{"formula": "tetragonal dititanium nitride", "sg": "P4₂/mnm", "case": "Si diffusion via vacancies, on Ti's site, paired with a vacancy of Ti", "xc": "r²SCAN", "remark": "not checked against measurements; activation energies built on it missed their lab check", "migration barrier (in all three dimensions) [eV]": 2.26, "top of the highest hop in which the guest moves (above the lowest guest-vacancy pair) [eV]": 2.18}
{"formula": "ruthenium metal", "case": "diffusion of the Pt_{Ru}-V_{Ru} complex, path: the lowest for long-range travel within one plane", "xc": "r²SCAN", "migration barrier [eV]": 2.48}